## pyrochlore-type Sr2Bi2O7
BEEF-vdW results
formation enthalpy: -1.72 eV/atom